Computed values

- monoclinic zirconium oxide, migration of the iron interstitial, charge state 0, unpaired electrons: 2: r²SCAN migration barrier in the (1 0 0) plane 2.19 eV, E_m (3D, upper bound) 2.73 eV
- Bi2OSe2 (P4/nmm), migration of the oxygen vacancy, ion charge: -2, path: the easiest: r2SCAN+rVV10 on a learned potential's paths barrier height for migration 0.46 eV
- 4H-carborundum, vacancy-mediated boron diffusion on the silicon sublattice, charge state -2, unpaired electrons: 3: r²SCAN migration barrier in the (0 0 1) plane 3.39 eV, highest transition-state energy among solute hops 3.27 eV, E_m (3D, upper bound) 4.21 eV
- bixbyite indium sesquioxide, migration of the potassium interstitial, charge state +1: RPA+ on r2SCAN's orbitals (remark: this method missed its lab check) 3D migration barrier 1.97 eV
- vysotskite (palladium(II) sulfide) (P42/m), migration of the palladium interstitial, ion charge: 2, path: the easiest: HSE06 on a learned potential's paths barrier height for migration 0.70 eV
- polar orthorhombic hafnium dioxide, migration of the copper interstitial, charge state +2, unpaired electrons: 1: r²SCAN migration barrier height along [0 0 1] 1.83 eV, upper limit of the migration energy within the (0 1 0) plane 2.21 eV, E_m (3D, upper bound) 3.47 eV
- Y2O3, Al migration by the vacancy mechanism, bixbyite, on Y's site, paired with a vacancy of Y, charge -3: CCSD(T) embedded in RPA+ (remark: this method missed its lab check) 3D migration barrier 2.28 eV
- gallium(III) phosphide (GaP), vacancy-mediated sulfur diffusion on the phosphorus sublattice, charge state +2: RPA+ on HSE06's orbitals (remark: The guest and the vacancy have formal charges of one sign, so they may repel, and be kept together only by the definition; The program warned of gap_may_close; this method missed its lab check) 3D migration barrier 2.66 eV